Computed values

Calculations on a nanosheet of CaH4HgO4 with HSE03 yield an ionization potential of 5.30 eV.
Calculations on hexagonal ordered GaSe0.5S0.5 (P-6m2) with DFT (LDA) yield a computed smallest direct gap of 1.102 eV.
With PET-OMat-S (machine-learned potential), we obtain for monoclinic ordered TiGe0.25Si1.75 (C2) a volume of 14.4 Å³ per atom.
Calculations on Al12P6As3BiSb2 (P1) with PET-OMat-S+D3(BJ) (machine-learned potential) yield a shear modulus (Hill average) of 35.59 GPa, a Young's modulus (Hill average) of 91.54 GPa, a Poisson's ratio (Hill average) of 0.286, a longitudinal speed of sound in a polycrystal of 5.772 km/s, a transverse speed of sound in a polycrystal of 3.160 km/s and an elastic Debye temperature of 368.6 K.
With DFT (LDA), we obtain for tetragonal MnCuCd2 (P4/mmm) ((001) in-plane biaxial strain of -2.4%) a computed band gap of 0.00 eV.
Calculations on rhombohedral ThGa2C (R-3m) with MACE-MPA-0 (machine-learned potential) yield a volume of 18.9 Å³ per atom.
With DFT-r2SCAN, we obtain for monoclinic In2SiGeO7 (Cm) a mean electron mass of 0.32 electron masses.
Calculations on Li2MnFeO4 (I-4m2) (-2% uniaxial strain along [110]) with PET-OMat-S (machine-learned potential) yield an energy relative to the unstrained cell of 2.781 meV/atom and a uniaxial stress, positive in tension of -4.683 GPa.